First-principles data

O vacancy with 2 added H atoms near the amorphous HfO₂/amorphous In₂O₃ interface, 2.0 Å into the a-HfO₂ from interface 1 | TASK (remark: one site in one model; one charge is only metastable; the passivant doesn't stay bonded at the defect; the same calculation in HSE06 missed its lab check) | thermodynamic transition level ε(+4/+2) relative to the valence band maximum of amorphous In₂O₃: 2.29 eV